Computed values

Pb2SSe, ultrathin sheet / HSE06@PBE (remark: doubtful) / valence band maximum below the vacuum level 4.72 eV
MgAgAs-type SnAuSc, uniaxial strain ∥ [001]: +3% / GGA-PBE / crystal density 8.589 g cm⁻³ / mean distance to the closest neighbouring atom 2.830 angstrom / shortest Sn–neighbor distance in the first coordination shell 2.830 angstrom / maximum first-shell Sn–neighbour separation r_max 2.830 angstrom / average lateral strain -0.988 %
cubic NiHfSi (#216), (001) in-plane biaxial strain of -2.25%, no out-of-plane cell relaxation / GW (G0W0@PBE) / calculated smallest direct gap 1.879 eV
cubic trilithium antimonide (#221) / GGA-PBE (remark: doubtful) / electronic DOS in a window of about ±0.2 eV centered on the Fermi energy 0.438 states/eV per atom / average electron speed at the Fermi level 5.794 10⁵ m/s